Calculations on a Ga atom (bonded to 4 O; 3.20 Å from the defect) at interstitial H (charge -1; as a hydroxyl; nearest metals Ga at 2.6 Å, Ga at 2.6 Å, Ga at 2.8 Å, Ga at 2.8 Å and In at 3.0 Å) in amorphous In-Ga-O with In:Ga = 1:5 with DFT-r2SCAN (remark: such values missed their lab check; a learned potential made the glass; the structure isn't a minimum in HSE06; metals trap two of the electrons, and in HSE06 such forms are almost never as stable as charge +1; includes a lasting rearrangement of the glass) yield a NQCC C_Q for Ga-71 of -16.7 MHz and a quadrupolar asymmetry parameter ηQ of 0.24.
With LAK on r²SCAN geometries, we obtain for a Ga atom (bonded to 4 O; 3.49 Å from the defect) at an O vacancy holding one H (charge -1; as H on metal; the missing O was bonded to 3 Ga; nearest metals Ga at 1.6 Å, Ga at 1.7 Å, Ga at 2.2 Å, Zn at 3.3 Å and Ga at 3.5 Å) in amorphous Ga-Zn-O with Ga:Zn = 2:1 (remark: such values missed their lab check; a learned potential made the glass; metals trap two of the electrons) a NQCC C_Q for Ga-71 of 30.7 MHz.